First-principles data

Mn4O(CN2)3 (space group #5) by DFT-r2SCAN => average volume per atom 11.3 Å3/atom
FeGaAs2O8 (space group #10) by r2SCAN+U => E_form -1.60 eV per atom
Na2CoO3 (space group #36) by a study of an altermagnet's splitting in HSE06 (with r2SCAN's k-mesh correction) (remark: from a coarse k-mesh) => mean altermagnetic spin-splitting energy calculated with the HSE06 hybrid functional 0.029 eV
KMnCrF6 (space group #216) by DFT-PBE => calculated smallest direct band-gap energy Eg,dir 1.80 eV